We ran PBEsol on MgCd2Hg2Se5 in I-4m2 (-1.2% uniaxial strain along [110]) (remark: without LO-TO splitting) and found that its maximum zone-center phonon frequency (no LO-TO splitting) is 291 cm⁻¹.